At the BSE on r²SCAN level, M'-thulium orthotantalate shows a linear dichroism in O K-edge XAS of 1.95 Mb and a redshift of the first oxygen K-edge peak from the conduction band onset by the Bethe-Salpeter equation of 1.9 eV.

At the BSE on r²SCAN level, alpha-strontium metasilicate shows a linear dichroism in O K-edge XAS of 2.42 Mb and a redshift of the first oxygen K-edge peak from the conduction band onset by the Bethe-Salpeter equation of 0.5 eV.

According to BSE on r²SCAN, zavaritskite (bismuth oxide fluoride) (P4/nmm) has a linear dichroism in O K-edge XAS of 2.75 Mb and a redshift of the first oxygen K-edge peak from the conduction band onset by the Bethe-Salpeter equation of 0.1 eV.

According to BSE on r²SCAN, Ce$_{4}$O$_{10}$Zr (R$\bar{3}$m) has a linear dichroism in O K-edge XAS of 1.11 Mb and a redshift of the first oxygen K-edge peak from the conduction band onset by the Bethe-Salpeter equation of 0.6 eV.

According to BSE on r²SCAN, thallium(I) orthophosphate (P6$_{3}$) has a linear dichroism in O K-edge XAS of 0.55 Mb and a redshift of the first oxygen K-edge peak from the conduction band onset by the Bethe-Salpeter equation of 0.0 eV.

At the BSE on r²SCAN level, caesium fluorochromate (Cc) shows a linear dichroism in O K-edge XAS of 5.31 Mb and a redshift of the first oxygen K-edge peak from the conduction band onset by the Bethe-Salpeter equation of 4.9 eV.

At the BSE on r²SCAN level, P2Te2O9 (Cc) shows a linear dichroism in O K-edge XAS of 3.13 Mb and a redshift of the first oxygen K-edge peak from the conduction band onset by the Bethe-Salpeter equation of 1.6 eV.

At the BSE on r²SCAN level, O$_{6}$RaSrTi$_{2}$ (I4mm) shows a linear dichroism in O K-edge XAS of 1.13 Mb and a redshift of the first oxygen K-edge peak from the conduction band onset by the Bethe-Salpeter equation of 0.3 eV.

At the BSE on r²SCAN level, LiPF$_{6}$·3H$_{2}$O (P6$_{3}$mc) shows a linear dichroism in O K-edge XAS of 5.46 Mb and a redshift of the first oxygen K-edge peak from the conduction band onset by the Bethe-Salpeter equation of 3.6 eV.

At the BSE on r²SCAN level, Ge$_{2}$O$_{7}$Sr$_{3}$ (I4/mmm) shows a linear dichroism in O K-edge XAS of 1.21 Mb and a redshift of the first oxygen K-edge peak from the conduction band onset by the Bethe-Salpeter equation of -2.0 eV.

According to BSE on r²SCAN, orthorhombic lanthanum indium oxide (Pnma) has a linear dichroism in O K-edge XAS of 1.46 Mb and a redshift of the first oxygen K-edge peak from the conduction band onset by the Bethe-Salpeter equation of -0.6 eV.

According to BSE on r²SCAN, thortveitite (Sc2Si2O7) (C2/m) has a linear dichroism in O K-edge XAS of 1.567 Mb and a redshift of the first oxygen K-edge peak from the conduction band onset by the Bethe-Salpeter equation of 1.7 eV.

At the BSE on r²SCAN level, BaCu$_{2}$O$_{2}$ (I4$_{1}$/amd) shows a linear dichroism in O K-edge XAS of 1.87 Mb and a redshift of the first oxygen K-edge peak from the conduction band onset by the Bethe-Salpeter equation of -0.3 eV.

According to BSE on r²SCAN, ZrSnO4 (Cmmm) has a linear dichroism in O K-edge XAS of 2.20 Mb and a redshift of the first oxygen K-edge peak from the conduction band onset by the Bethe-Salpeter equation of -0.3 eV.

At the BSE on r²SCAN level, thorium orthosilicate (I4$_{1}$/amd) shows a linear dichroism in O K-edge XAS of 0.86 Mb and a redshift of the first oxygen K-edge peak from the conduction band onset by the Bethe-Salpeter equation of 1.4 eV.

At the BSE on r²SCAN level, Ba2PbCeO6 (R-3) shows a linear dichroism in O K-edge XAS of 0.159 Mb and a redshift of the first oxygen K-edge peak from the conduction band onset by the Bethe-Salpeter equation of 0.8 eV.

According to BSE on r²SCAN, potassium metastannate (Pnma) has a linear dichroism in O K-edge XAS of 4.05 Mb and a redshift of the first oxygen K-edge peak from the conduction band onset by the Bethe-Salpeter equation of 0.6 eV.

At the BSE on r²SCAN level, Mg2Ge3O8 (C2/m) shows a linear dichroism in O K-edge XAS of 2.67 Mb and a redshift of the first oxygen K-edge peak from the conduction band onset by the Bethe-Salpeter equation of 0.3 eV.

At the BSE on r²SCAN level, ThTa2O7 (C2/m) shows a linear dichroism in O K-edge XAS of 3.09 Mb and a redshift of the first oxygen K-edge peak from the conduction band onset by the Bethe-Salpeter equation of 0.3 eV.

According to BSE on r²SCAN, Ba$_{4}$CCaCu$_{2}$O$_{9}$ (Amm2) has a linear dichroism in O K-edge XAS of 2.68 Mb and a redshift of the first oxygen K-edge peak from the conduction band onset by the Bethe-Salpeter equation of -0.9 eV.

According to BSE on r²SCAN, MoO$_{6}$Sc$_{2}$ (P4$_{2}$/mnm) has a linear dichroism in O K-edge XAS of 1.11 Mb and a redshift of the first oxygen K-edge peak from the conduction band onset by the Bethe-Salpeter equation of 1.6 eV.

According to BSE on r²SCAN, CePa2O7 (R-3m) has a linear dichroism in O K-edge XAS of 0.58 Mb and a redshift of the first oxygen K-edge peak from the conduction band onset by the Bethe-Salpeter equation of 0.8 eV.

According to BSE on r²SCAN, 3R-CuLaO$_{2}$ has a linear dichroism in O K-edge XAS of 2.20 Mb and a redshift of the first oxygen K-edge peak from the conduction band onset by the Bethe-Salpeter equation of 0.8 eV.

At the BSE on r²SCAN level, xenotime-type holmium orthoarsenate shows a linear dichroism in O K-edge XAS of 2.38 Mb and a redshift of the first oxygen K-edge peak from the conduction band onset by the Bethe-Salpeter equation of 2.1 eV.

At the BSE on r²SCAN level, Al$_{4}$B$_{6}$O$_{15}$ (R3) shows a linear dichroism in O K-edge XAS of 1.37 Mb and a redshift of the first oxygen K-edge peak from the conduction band onset by the Bethe-Salpeter equation of 2.8 eV.

At the BSE on r²SCAN level, calcite calcium carbonate shows a linear dichroism in O K-edge XAS of 5.46 Mb and a redshift of the first oxygen K-edge peak from the conduction band onset by the Bethe-Salpeter equation of 4.2 eV.

At the BSE on r²SCAN level, brownmillerite-type In$_{2}$O$_{5}$Sr$_{2}$ shows a linear dichroism in O K-edge XAS of 0.94 Mb and a redshift of the first oxygen K-edge peak from the conduction band onset by the Bethe-Salpeter equation of -4.2 eV.

According to BSE on r²SCAN, N$_{2}$OS$_{3}$ (Cc) has a linear dichroism in O K-edge XAS of 3.40 Mb and a redshift of the first oxygen K-edge peak from the conduction band onset by the Bethe-Salpeter equation of 2.3 eV.

At the BSE on r²SCAN level, Ca2V2O7 (P-1) shows a linear dichroism in O K-edge XAS of 2.68 Mb and a redshift of the first oxygen K-edge peak from the conduction band onset by the Bethe-Salpeter equation of 2.2 eV.

At the BSE on r²SCAN level, CaO (P63/mmc) shows a linear dichroism in O K-edge XAS of 2.73 Mb and a redshift of the first oxygen K-edge peak from the conduction band onset by the Bethe-Salpeter equation of 0.7 eV.

According to BSE on r²SCAN, LN-type zinc metatitanate has a linear dichroism in O K-edge XAS of 1.16 Mb and a redshift of the first oxygen K-edge peak from the conduction band onset by the Bethe-Salpeter equation of 1.6 eV.

According to BSE on r²SCAN, disilicon dinitride oxide (Cmc2$_{1}$) has a linear dichroism in O K-edge XAS of 3.56 Mb and a redshift of the first oxygen K-edge peak from the conduction band onset by the Bethe-Salpeter equation of 0.5 eV.